DFT results

We ran B3LYP-D4/C-PCM with no outer waters on aqueous-phase [Ag(C₃H₄N₂)(H₂O)₃]+ (roughly tetrahedral, singlet, ligand bound by 1 ring N, protonated at ring N; ligand, in any protonation state: pyrazole) and found that its r(Ag–N_ring) is 2.179 Å, its shortest Ag–Ow bond distance is 2.463 Å and its longest Ag–O(H2O) bond is 2.488 Å.